Simulation summary

* ordered CdS0.6Se0.4 (R3m, no. 160), (11-20)-oriented surface, 6.4 Å film: PBE γ_surf 0.33 J/m2
* Nb1 Si2 Ti1 (Immm, no. 71), (010)-oriented surface, 4.5 Å film: PET-OMat-S (machine-learned potential) γ_surf 1.08 J/m2
* WMo2Si6 (C222), (001) surface, 19.7 Å film: r²SCAN γ_surf 2.05 J/m2
* Nb1 O5 Ta1 (Cm, no. 8), (010)-oriented surface, 9.6 Å film: PBEsol γ_surf 0.80 J/m2
* B3 N2 P1 (P3m1, no. 156), (11-20)-oriented surface, 6.9 Å film: r²SCAN (remark: doubtful: it includes the strain energy of another functional's geometry) γ_surf 0.51 J/m2
* Ge1 Mg1 Mn1 (P4/nmm, no. 129), (001)-oriented surface, 19.3 Å film: r²SCAN (remark: doubtful: it includes the strain energy of another functional's geometry) γ_surf 0.87 J/m2
* rock-salt LiF, (110)-oriented surface, 12.9 Å film: LDA (VWN) (remark: doubtful: it includes the strain energy of another functional's geometry) γ_surf 0.99 J/m2; vs experimental value: LiF (Fm-3m): surface energy = 0.34 J/m² (single crystal, solid-vapour)
* C1 N1 Ti2 (R-3m, no. 166), (11-20)-oriented surface, 7.5 Å film: PBEsol γ_surf 3.46 J/m2
* Al1 In6 (C2/m, no. 12), (100)-oriented surface, 5.8 Å film: LDA (remark: doubtful: it includes the strain energy of another functional's geometry) γ_surf 0.52 J/m2
* As2 Ba1 Cr2 (I4/mmm, no. 139), (101)-oriented surface, 7.8 Å film: PBE (remark: not the ground state) γ_surf 0.85 J/m2
* C3 Nb2 Ta1 (I4/mmm, no. 139), (001)-oriented surface, 6.7 Å film: LDA (remark: doubtful: it includes the strain energy of another functional's geometry) γ_surf 1.86 J/m2
* C1 N1 Ti4 (Cmmm, no. 65), (100)-oriented surface, 14.1 Å film: r²SCAN (remark: doubtful: it includes the strain energy of another functional's geometry) γ_surf 2.79 J/m2
* ordered MgS0.6Se0.4 (Cm, no. 8), (010)-oriented surface, 8.2 Å film: PBE (remark: doubtful: it includes the strain energy of another functional's geometry) γ_surf 0.51 J/m2
* Ag2 Si2 Sr1 (I4/mmm, no. 139), (100)-oriented surface, 8.8 Å film: r²SCAN+D3(BJ) (remark: doubtful: it includes the strain energy of another functional's geometry) γ_surf 1.26 J/m2
* N3 Ti2 Zr1 (C2/m, no. 12), (100)-oriented surface, 13.0 Å film: PET-OMat-S (machine-learned potential) γ_surf 0.92 J/m2
* As1 Ga1 Ni1 Pd1 (Pmn21, no. 31), (100)-oriented surface, 5.2 Å film: r²SCAN γ_surf 1.25 J/m2
* thortveitite-type Mg2As2O7, (110)-oriented surface, 15.5 Å film: PBE (remark: doubtful: the cells may differ in a second way, such as a distortion that only some of them made, so their differences needn't come from the stated change) γ_surf 0.42 J/m2
* B2 MgSc (Pm-3m), (110) surface, 7.6 Å film: MACE-MPA-0 (machine-learned potential) γ_surf 0.99 J/m2
* ordered Mg0.6Zn0.4O (C2/m, no. 12), (100)-oriented surface, 8.6 Å film: rigid-ion Morse (force field) γ_surf 2.78 J/m2
* Al2 As2 In3 P3 (R3m, no. 160), (11-20)-oriented surface, 4.1 Å film: MACE-MPA-0 (machine-learned potential) γ_surf 0.48 J/m2
* ordered InP0.5As0.5 (Pmn21, no. 31), (100)-oriented surface, 8.6 Å film: PBEsol (remark: doubtful: it includes the strain energy of another functional's geometry) γ_surf 0.58 J/m2
* Cu3 Fe1 (P4/mmm, no. 123), (110)-oriented surface, 7.2 Å film: PBE γ_surf 1.67 J/m2
* AlB2-type ScB2, (11-20)-oriented surface, 10.9 Å film: AM05 (remark: doubtful: it includes the strain energy of another functional's geometry) γ_surf 3.39 J/m2
* Br1 Cs1 I5 Rb1 Si1 (Imm2, no. 44), (010)-oriented surface, 4.0 Å film: PET-OMat-S+D3(BJ) (machine-learned potential) γ_surf 0.17 J/m2
* MgO (Fm-3m), (110) surface, 14.9 Å film: PET-OMat-S (machine-learned potential) γ_surf 2.15 J/m2; vs experimental value: MgO (Fm-3m): mean surface energy = 1.04 J/m² (total surface energy, extrapolated to 0 K, heat of solution)
* YCuAs2 (P4/nmm), (100) surface, 5.8 Å film: PET-OMat-S (machine-learned potential) γ_surf 1.11 J/m2
* ordered Ga0.5Al0.5P (P3m1, no. 156), (11-20)-oriented surface, 3.9 Å film: PBE γ_surf 0.61 J/m2
* Cu1 Ni1 Ti1 (I4mm, no. 107), (110)-oriented surface, 8.9 Å film: EAM (force field) γ_surf 1.62 J/m2
* hcp Y, (11-20)-oriented surface, 5.4 Å film: LDA (remark: doubtful: it includes the strain energy of another functional's geometry) γ_surf 1.18 J/m2
* Si8 Ta1 W3 (Cmmm, no. 65), (010)-oriented surface, 7.9 Å film: PBE (remark: doubtful: it includes the strain energy of another functional's geometry) γ_surf 2.32 J/m2
* Co1 Ni1 (R-3m, no. 166), (10-10)-oriented surface, 4.9 Å film: PBEsol γ_surf 2.79 J/m2
* B1 Rh1 (P63/mmc, no. 194), (10-10)-oriented surface, 5.8 Å film: PBE (remark: doubtful: it includes the strain energy of another functional's geometry) γ_surf 2.34 J/m2